With GGA-PBEsol, we obtain for NbN [Fm-3m] (in biaxial tension in (111), equal strains in the plane, free along its normal) (remark: in r2SCAN the structure is unstable, or nearly so, even before it's strained) an in-plane Cauchy stress (σ_1 + σ_2)/2 under 12% biaxial strain of 35.7 GPa, an in-plane Cauchy stress (σ_1 + σ_2)/2 under 13% biaxial strain of 36.2 GPa, an in-plane Cauchy stress (σ_1 + σ_2)/2 under 14% biaxial strain of 35.9 GPa and an in-plane Cauchy stress (σ_1 + σ_2)/2 under 16% biaxial strain of 23.7 GPa.
Calculations on InAs [F-43m] (in biaxial tension in (110), equal strains in the plane, free along its normal) with GGA-PBEsol yield an in-plane Cauchy stress (σ_1 + σ_2)/2 under 0.8% biaxial strain of 0.84 GPa, an in-plane Cauchy stress (σ_1 + σ_2)/2 under 2% biaxial strain of 2.06 GPa, an in-plane Cauchy stress (σ_1 + σ_2)/2 under 4% biaxial strain of 3.95 GPa, an in-plane Cauchy stress (σ_1 + σ_2)/2 under 6% biaxial strain of 5.55 GPa, an in-plane Cauchy stress (σ_1 + σ_2)/2 under 8% biaxial strain of 6.84 GPa and an in-plane Cauchy stress (σ_1 + σ_2)/2 under 10% biaxial strain of 7.88 GPa.
Calculations on TiAl [P4/mmm] (L10 structure, in biaxial tension in (001), equal strains in the plane, free along its normal) with GGA-PBEsol yield an in-plane Cauchy stress (σ_1 + σ_2)/2 under 0.8% biaxial strain of 1.34 GPa, an in-plane Cauchy stress (σ_1 + σ_2)/2 under 2% biaxial strain of 3.06 GPa, an in-plane Cauchy stress (σ_1 + σ_2)/2 under 4% biaxial strain of 5.48 GPa and an in-plane Cauchy stress (σ_1 + σ_2)/2 under 6% biaxial strain of 7.51 GPa.